Computed values

[HISS] an O vacancy near the interface of amorphous HfO2 on amorphous In2O3, 0.7 Å into the amorphous HfO2 from interface 2, at a site bonded to 2 Hf + 2 In (remark: one site in one model; one charge is only metastable; a nearby site is lower; a lower state of another sort isn't counted; not converged with the cell's size; a lower structure may be missing; the same calculation in HSE06 missed its lab check): E(+2/0) − E_V, with E_V of amorphous In2O3 = 3.99 eV